Calculated properties

rubidium silver carbide (RbAgC2) in #123, arsenic atom occupying a carbon lattice site, site fraction 1/16 / MACE-MPA-0 (machine-learned potential) / ΔE_sub: 1.1 eV
PdFeOTe in #129, (101) surface plane, d_slab = 7.0 Å / PBEsol+DMFT / long-time d-shell moment in the paramagnet (maximum over sites): 3.588 Bohr magnetons / max. d-shell μ_inst: 3.646 Bohr magnetons